Calculated properties

[DFT-PBEsol] amorphous InGaZnO4 with 6.9 OH per nm², band of the W-O stretch of O bonded to Ga and W (mixed with the Ga-O stretch of O bonded to Ga and W; one mode per cell) at the reacting site after the step O-H* + WF6 → O-WF5* + HF, 1.2 nm² cell (remark: one small patch, and a learned potential made the glass; the product may have lower forms): mean length of the stretching bonds = 1.802 Å
[DFT-PBEsol] amorphous SiO2 with 4.1 OH per nm², band of the O-H stretch of hydrogen-bonded OH bonded to Si (one mode per cell) at the reacting site after the step O-H* + O-MoOCl3* → (O)2MoOCl2* + HCl (earlier: MoOCl4 binds at O-H and loses Cl as HCl), 1.5 nm² cell (remark: one small patch, and a learned potential made the glass; another conformer than in r2SCAN+rVV10; the product may have lower forms): mean length of the stretching bonds = 0.993 Å
[DFT-PBEsol] adsorbate-free AlN(10-10), band of the C-H stretch of CH3 bonded to N (the 3rd highest in wavenumber of 6 such; one mode per cell) at the reacting site after the step Hf(NMe2)4 → Hf(NMe2)3* + NMe2*, 0.9 nm² surface cell (remark: the product may have lower forms): mean length of the stretching bonds = 1.103 Å
[DFT-PBEsol] Si(100)-(2×1) surface made up of H–Si–Si–OH dimers with all OH groups on one side of the row, band of the antisymmetric Hf-Cl stretch of Cl bonded to Hf (one mode per cell) at the reacting site after the step O-H* + O-HfCl3* → (O)2HfCl2* + HCl (earlier: HfCl4 binds at O-H and loses Cl as HCl), 1.2 nm² surface cell (remark: the product may have lower forms): mean length of the stretching bonds = 2.326 Å
[r²SCAN+rVV10] clean (110) surface of molybdenum, band of the antisymmetric N-H stretch of NH2 bonded to Mo and N (one mode per cell) at the reacting site after the step N2H4 → NHNH2* + H* (N2H4 dissociates at a bond to H), 1.1 nm² surface cell (remark: the product may have lower forms): mean length of the stretching bonds = 1.020 Å, Cartesian force constant between the bond's two atoms (along the bond) = 38.3 eV/Å²
[rev-vdW-DF2] (10-10)-oriented β-Si3N4 with 4.5 NH2 and 4.5 NH surface species per nm², band of the antisymmetric N-H stretch of hydrogen-bonded NH2 bonded to Si (6 modes per cell) at the reacting site before the step N-H* + HfCl4 → N-HfCl3* + HCl, 1.3 nm² surface cell: mean length of the stretching bonds = 1.025 Å
[rev-vdW-DF2] adsorbate-free (0001) surface of the α polymorph of Al2O3, band of the symmetric Si-C stretch of CH3 bonded to Si (one mode per cell) at the reacting site after the step SiMe2(NMe2)2 → SiMe2(NMe2)* + NMe2*, 1.4 nm² surface cell (remark: other bonds also changed, which the equation doesn't show; the product may have lower forms): mean length of the stretching bonds = 1.854 Å
[r²SCAN+rVV10] hydroxylated monoclinic HfO2(001), with 7.6 bridging OH per nm², band of the O-H stretch of hydrogen-bonded OH bonded to two Hf (the lower in wavenumber of 2 such; one mode per cell) at the reacting site after the step O-H* + O-HfCl3* → (O)2HfCl2* + HCl (earlier: HfCl4 binds at O-H and loses Cl as HCl; one surface proton had also moved), 1.1 nm² cell (remark: the product may have lower forms): mean length of the stretching bonds = 1.001 Å, Cartesian force constant between the bond's two atoms (along the bond) = 31.9 eV/Å², hydrogen-bond length from H to O = 1.66 Å
[DFT-PBEsol] bare Cu(111), band of the antisymmetric Cu-O stretch of O bonded to three Cu (2 modes per cell) at the reacting site after the step MoO2Cl2 → MoOCl2* + O*, 0.9 nm² cell (remark: the product may have lower forms): mean length of the stretching bonds = 1.870 Å
[DFT-PBEsol] hydroxylated bixbyite In2O3(111), with 3.4 bridging OH per nm², band of the antisymmetric Hf-Cl stretch of Cl bonded to Hf (mixed with the antisymmetric In-O stretch of OH bonded to three In; the lower in wavenumber of 2 such; one mode per cell) at the reacting site after the step O-H* + HfCl4 → O-HfCl3* + HCl, 1.8 nm² cell (remark: the product may have lower forms): mean length of the stretching bonds = 2.429 Å
[DFT-PBEsol] Ge(001)-2×1 surface without adsorbates, band of the antisymmetric P-H stretch of PH2 bonded to Ge (one mode per cell) at the reacting site after the step PH3(g) → PH2* + H* (at the two atoms of one dimer (bare Ge and bare Ge)), 2.6 nm² surface cell (remark: the product may have lower forms): mean length of the stretching bonds = 1.438 Å
[rev-vdW-DF2] bare Ru(0001), band of the O-C stretch of CH3 bonded to O (one mode per cell) at the reacting site before the step OMe* + H* → MeOH (earlier: MeOH dissociates at a bond to H), 1.0 nm² cell: mean length of the stretching bonds = 1.438 Å